crystal  system  method  remark  vertical photoionization energy for hole emission from charge state +1 [eV]
baddeleyite-type HfO2  Au(Hf) defect, total spin moment of 0 μB in the +1 charge state and 1 μB in the 0 charge state, with a metastable structure in the 0 charge state  r2SCAN  one charge is never the lowest (negative U); the host also self-traps holes; such energies were too low in their lab check  2.23